DFT results

Task: estimate the LDA result for PtSSe (P-3m1) (P-3m1 order with 25% unlike pairs) (remark: doubtful).
Answer: density of states within about 0.4 eV of the Fermi level 0.211 states/eV per atom

Task: estimate the vdW-DF result for Sn6S (P-31c) (-0.5% biaxial strain in the (0001) plane).
Answer: density of states within about 0.4 eV of the Fermi level 0.502 states/eV per atom

Task: estimate the GGA-PBEsol result for WSiC2 (P3m1, trigonal) (12% unlike-species pairs, P3m1 ordering).
Answer: density of states within about 0.4 eV of the Fermi level 0.336 states/eV per atom and energy relative to the P63mc order -112.5 meV/atom

Q: What does PBE+D3(BJ) give for Mo3TaS8 (P-6m2, hexagonal) (biaxially strained by -1% in the (0001) plane)?
A: The density of states within about 0.4 eV of the Fermi level is 0.174 states/eV per atom, the energy relative to the unstrained cell is 3.319 meV/atom and the mean in-plane stress, positive in tension is -2.940 GPa.

Task: estimate the LAK result for ZrTaSi2 (Pmc21).
Answer: density of states within about 0.4 eV of the Fermi level 0.400 states/eV per atom

Task: estimate the GGA-PBE result for LaIrSi-type PtBaAs.
Answer: density of states within about 0.4 eV of the Fermi level 0.438 states/eV per atom

Q: What does LDA give for NiIr11 (P-6m2, hexagonal) (uniaxial strain ∥ [1-100]: +1.2%)?
A: The density of states within about 0.4 eV of the Fermi level is 1.319 states/eV per atom.

Task: estimate the rev-vdW-DF2 result for NbWO4 (P-3m1) (remark: doubtful).
Answer: density of states within about 0.4 eV of the Fermi level 0.318 states/eV per atom

Task: estimate the GGA-PBE result for MnCoNi2 (Pmmm).
Answer: density of states within about 0.4 eV of the Fermi level 1.258 states/eV per atom and largest spin moment on one atom 3.100 μB

Task: estimate the GGA-PBEsol result for NbHf3O8 (Amm2, orthorhombic) (uniaxial strain ∥ [010]: -1%) (remark: doubtful: the average over energy may be far from the value at the Fermi level itself, and can even change the other way).
Answer: density of states within about 0.4 eV of the Fermi level 0.308 states/eV per atom

In the lab, Zn3Mn (α) shows an ordered moment of 2.5 μB (for Mn, neutron diffraction).
Task: estimate the LAK result for Zn3Mn (P4/mmm, tetragonal).
Answer: density of states within about 0.4 eV of the Fermi level 0.343 states/eV per atom and largest spin moment on one atom 3.662 μB

Q: What does GGA-PBEsol give for CrN (chromium mononitride) (I4/mmm, tetragonal) (biaxially strained by +1% in the (001) plane) (remark: doubtful)?
A: The density of states within about 0.4 eV of the Fermi level is 0.618 states/eV per atom.